ωB97X-D3(BJ) predicts that gaseous MoCp2Br2⁻ (doublet, in loosely held pieces, anion of: dibromobis(cyclopentadienyl)molybdenum) has a shortest molybdenum–carbon distance of 2.256 Å and a shortest molybdenum–bromine distance of 2.585 Å.
HSE06 on r²SCAN geometries predicts that a Ga atom (bonded to 4 O; 2.56 Å from the defect) at interstitial H (charge +1; as a hydroxyl; nearest metals In at 2.4 Å, In at 2.5 Å, Ga at 2.6 Å, In at 2.8 Å and In at 3.0 Å) in amorphous In-Ga-Zn oxide (In:Ga:Zn = 2:1:1) (remark: such values missed their lab check; a learned potential made the glass) has a ⁷¹Ga quadrupolar coupling constant C_Q of -17.9 MHz.
rev-vdW-DF2 gives CHCHO adsorbed on Cu(111) (remark: this method missed its lab check) a formation energy relative to CH4(g), H2O(g) and H2(g) of 3.15 eV.
RPBE + Boltzmann transport predicts that NiAs-type PtBi (remark: the same calculation in r2SCAN missed its lab check) has an electron mean free path in the a direction at 295 K, as the ρλ product over the electron-phonon resistivity of 8.25 nm, a λc at 295 K, electron mean free path from (ρλ)_c/ρph,c of 7.84 nm, an a-axis electron mean free path at 295 K (current-weighted average) of 8.56 nm and an electron mean free path along [001], weighted by contribution to the current, at 295 K of 8.74 nm.
LAK on r²SCAN geometries predicts that a Zn atom (bonded to 3 O; to 4 O without the defect; 3.24 Å from the defect) at interstitial H (charge -1; as a hydroxyl; nearest metals Zn at 2.3 Å, Zn at 2.4 Å, In at 2.7 Å, In at 2.7 Å and In at 3.1 Å) in amorphous In-Ga-Zn oxide (In:Ga:Zn = 5:1:6) (remark: such values missed their lab check; a learned potential made the glass; metals trap two of the electrons, and in HSE06 such forms are almost never as stable as charge +1; includes a lasting rearrangement of the glass) has a ⁶⁷Zn quadrupole coupling constant (C_Q) of 19.3 MHz.
scalar-relativistic ωB97M-V predicts that an isolated pair of neutral N and Sc atoms (lowest electronic state found, relative to the separate atoms) (remark: not checked against measurements; the basis may hold a barely bound electron too tightly) has a potential energy of interaction with the atoms 0.5 Å apart of 387.2 eV.
r²SCAN ΔSCF on r²SCAN+rVV10 geometries gives an N atom (in C4H12N2Ti; bonded to 2 C and Ti) of the adsorbed product of the step O-H* + O-Ti(NMe2)3* → (O)2Ti(NMe2)2* + HNMe2 (earlier: Ti(NMe2)4 binds at O-H and loses NMe2 as HNMe2) on hydroxylated anatase TiO2(001), with 4.7 terminal OH per nm² (coverage 0.78 per nm²) (remark: not checked against measurements; the real surface's full reconstruction is left out; the product may have lower forms) a ΔBE(N 1s) vs. N bonded to 2 C and Ti in Ti(NMe2)4(g) of 0.36 eV, an initial-state part of the N 1s shift (relative to N bonded to 2 C and Ti in gaseous Ti(NMe2)4) of 1.58 eV and a final-state (screening) part of the N 1s shift (relative to N bonded to 2 C and Ti in gaseous Ti(NMe2)4) of -1.22 eV.
r2SCAN predicts that wurtzite Ga0.75Sc0.25N with La on 8.33% of the cation sites (stress-free, one quasi-random Ga32Sc12La4N48 cell) (remark: not checked against measurements) has an ε11^S (static, ⊥ c) of 12.03 and a clamped static relative permittivity along the c axis of 15.20.
RPBE//r²SCAN+rVV10 predicts that the etch reaction ZnO(s) + 2 Hhfac(g) → Zn(hfac)2(g) + H2O(g) of ZnO (bulk) (P63mc) (remark: only r2SCAN+rVV10 has a lab check's verdict; a structure isn't fully relaxed) has an overall reaction energy per removed atom of -0.35 eV.
transition-state theory on r²SCAN+rVV10 gives the reaction Ru(EtCp)(dmpd) → Ru(dmpd)* + EtCp* (Ru(EtCp)(dmpd) = (2,4-dimethylpentadienyl)(ethylcyclopentadienyl)ruthenium) at a full inhibitor layer of pyridine (bound by pyridine → C5H4N* + ½ H2; 4.5 per nm²) on bare TiN(100) slab (1.78 nm² supercell, gas pressure 10 Pa) (remark: not checked against measurements; from a constrained structure, not a true saddle; with estimated vibrations) a log10 A (s⁻¹), reaction from the adsorbed state, 250 °C of 13.9 and a log10 of the surface reaction rate constant relative to the adsorbed state, k in s⁻¹, T = 250 °C of -60.8.
transition-state theory on HSE06-D3(BJ)//r²SCAN+rVV10 predicts that MoCl5 adsorbed on a full inhibitor layer of benzenethiol (bound by PhSH + OH* → C6H5S* + H2O; 2.7 per nm²) on a-Al2O3 (7.2 OH/nm²) (simulation cell cross-section 1.11 nm²) (remark: not checked against measurements; one patch of a glass that a learned potential made; the slab has a lower form; with estimated vibrations) has an activation energy for molecular desorption from the Arrhenius equation at 400 °C of 1.74 eV, a log10 of the rate coefficient for molecular desorption in s⁻¹ at 250 °C of 2.7, a log10 of the rate coefficient for molecular desorption in s⁻¹ at 400 °C of 6.4 and a log10 of the rate coefficient for molecular desorption in s⁻¹ at 550 °C of 8.8.
PBEsol gives antipolar orthorhombic (Pbca) Hf0.5Zr0.5O2 with Al on 3.12% of the cation sites, Ga on 3.12% of the cation sites and compensating vacancies on 1.56% of the O sites (stress-free, one quasi-random Hf15Zr15AlGaO63 cell) (remark: not checked against measurements) a short lattice constant of the pseudocubic cell of 4.995 Å, an intermediate pseudocubic lattice parameter of 5.054 Å and a longest pseudocubic lattice constant of 5.210 Å.
ωB97M-V//ωB97X-D3(BJ) gives the gas-phase ion-pair formation e⁻ + SnCl3(OSiMe3) → SnCl2(OSiMe3)⁺ (rearranged) + Cl⁻ + e⁻ (remark: not checked against measurements) a thermochemical onset at 0 K of 6.75 eV.
PBE0-D3(BJ)//ωB97X-D3(BJ) predicts that the gas-phase dissociative ionization e⁻ + WOCl4(NCMe) → WOCl4 + MeCN⁺ + 2 e⁻ (NCMe: acetonitrile) (remark: not checked against measurements) has a thermochemical onset at 0 K of 12.47 eV.
HSE06 ΔSCF on r²SCAN geometries predicts that the (P_{C} + Va_{C}) complex in 4H-SiC (P63mc) (4H polytype, charge +1, on the C site with 4 Si at 1.89 Å and the C site with 4 Si at 1.88 to 1.90 Å, atom: P with 4 Si at 2.15 to 2.25 Å, part of the defect) (remark: such values missed their lab check, which had only other elements) has a P 2p BE shift referenced to the phosphorus-on-silicon defect with charge +1 of -3.00 eV.
HISS gives substitutional N at the O site in a-InGaZnO with In:Ga:Zn = 2:1:3 (at an O position whose bonds measured 1.98 and 2.02 Å to Zn and 2.07 and 2.23 Å to In before the defect was created) (remark: a learned potential made the glass; not checked against measurements, and a related check on crystals missed; a single hole may be bound too weakly; one site in one model) a donor ionization energy (+/0) of 1.48 eV, a (0/-) thermodynamic transition level below the conduction band edge of 1.35 eV, a (+/0) thermodynamic transition level above the valence band edge of 1.69 eV and an acceptor ionization energy (0/-) of 1.81 eV.